rhombohedral In2O3, Lu_In defect, 1/12 substitution; HSE06; computed largest E_g near the Fermi energy: 2.916 eV; computed energy separation between the highest filled and lowest empty states: 2.916 eV; vs lab value: undoped In2O3 (corundum (α), R-3c): optical gap = 3.7 eV
Ga5AlN5As (space group P3); HSE06; computed largest E_g near the Fermi energy: 2.415 eV; computed energy separation between the highest filled and lowest empty states: 2.415 eV
Cd2SSe (space group Pm), neutral Li_i defect, cell size N_atoms = 24; LDA; computed largest E_g near the Fermi energy: 0.457 eV; computed energy separation between the highest filled and lowest empty states: 0.000 eV
LaSb5O12 (space group R-3m); DD-RSH-CAM; computed largest E_g near the Fermi energy: 5.622 eV; computed energy separation between the highest filled and lowest empty states: 5.622 eV
K4Cu2SbBi (space group Amm2), Si_Sb defect, 1/4 substitution; PBEsol; computed largest E_g near the Fermi energy: 0.475 eV; computed energy separation between the highest filled and lowest empty states: 0.000 eV
In4Ga4SSe7 (space group P1), neutral V_Se defect (site 7 of 7), cell size N_atoms = 32; r2SCAN+rVV10; computed largest E_g near the Fermi energy: 0.620 eV; computed energy separation between the highest filled and lowest empty states: 0.620 eV
RbScCr2O8 (space group C2/m), S_O defect (site 1 of 3), 1/24 substitution; LDA; computed largest E_g near the Fermi energy: 1.662 eV; computed energy separation between the highest filled and lowest empty states: 1.662 eV
RbK3Cu2As2 (space group Pm), neutral V_As defect (8-fold site), cell size N_atoms = 32; r2SCAN+D4 (remark: doubtful: a label or description may not fit the structure that was computed); computed largest E_g near the Fermi energy: 0.723 eV
SbI3Cl8 (space group P-1); r2SCAN+D3(BJ); computed largest E_g near the Fermi energy: 1.408 eV; computed energy separation between the highest filled and lowest empty states: 1.408 eV
Ga2AlB3As6 (space group Cm); HSE06; computed largest E_g near the Fermi energy: 1.084 eV; computed energy separation between the highest filled and lowest empty states: 1.084 eV
In4Ga4Se7Te (space group Pm), Pb substituting for In (site 1 of 4), 1 in 8; HSE06+D3(BJ); computed largest E_g near the Fermi energy: 0.260 eV; computed energy separation between the highest filled and lowest empty states: 0.000 eV
HZnOF (space group Pnma), Hg_Zn defect, 1/8 substitution; r2SCAN+SOC; computed largest E_g near the Fermi energy: 2.502 eV; computed energy separation between the highest filled and lowest empty states: 2.502 eV; vs lab value: undoped HZnOF (Pna21): optical gap = 3.25 eV (298 K, indirect transition assumed, UV-Vis Tauc plot)
ZnMoO4 (space group P21/c); BLYP; computed largest E_g near the Fermi energy: 4.009 eV; computed energy separation between the highest filled and lowest empty states: 4.009 eV; vs lab value: ZnMoO4 (wolframite, P2/c): band gap = 3.22 eV
AgIn2Te3I (space group P1), neutral Te_I defect, cell size N_atoms = 28; r2SCAN; computed largest E_g near the Fermi energy: 0.706 eV; computed energy separation between the highest filled and lowest empty states: 0.078 eV
Cs4BeP2 (space group R-3m), neutral V_Be defect, cell size N_atoms = 28; DD-RSH-CAM (remark: doubtful); computed largest E_g near the Fermi energy: 1.363 eV
Ga7AlTe2Se6 (space group P3m1), Cl_Se defect (site 5 of 6), 1/18 substitution; r2SCAN+D3(BJ); computed largest E_g near the Fermi energy: 0.903 eV; computed energy separation between the highest filled and lowest empty states: 0.000 eV